Calculated properties

formula	space group	method	⟨d⟩ from the Mn site to its 6 NNs [Å]
MnAlCl6	No. 12	r2SCAN+rVV10	2.378
MnTa2Se4	No. 12	GGA-PBEsol	2.616